DFT results

An aluminum dopant on a tin site in ordered Sn0.125Si0.875 in P2_1/m, #11 (1-in-8 replacement) was studied in r²SCAN, where its lattice constant a equals 6.855 Å, its lattice constant b equals 3.875 Å, its lattice constant c equals 13.16 Å, its mean distance from the doped site to its 4 nearest neighbours equals 2.491 Å and its change in volume per atom equals -0.680 %. OsSbTe in P2_1/c, #14 was studied in PBEsol, where its calculated band gap equals 0.92 eV. Within HISS, the (001) facet of CoAsTe in P2_13, #198 (11.8-Å-thick slab) is found to have an electron affinity of 4.32 eV. A niobium dopant on a vanadium site in MgVO3 in Cmcm, #63 (1-in-8 replacement) was studied in PBEsol+U, where its net spin moment of the cell equals 7.999 μB and its largest spin moment on one atom equals 1.153 μB. A lead dopant on a thallium site in Tl2ZrBr6 in C2/m, #12 (1-in-8 replacement) was studied in PBEsol, where its net spin moment of the cell equals 1 μB and its largest spin moment on one atom equals 0.192 μB. Within PBEsol, V5Mo4 in I4/mmm is found to have a volume of 13.9 Å³ per atom. The (110) surface of ScTiCo2 in P4/mmm (8.4 Å film) was studied in PBEsol, where its magnetic moment equals 0.00 μB per atom. Within r²SCAN, the (110) facet of V4CrCo in P4/mmm, #123 (4.1-Å-thick slab) is found to have a density of states within about 0.2 eV of the Fermi level of 1.652 states/eV per atom.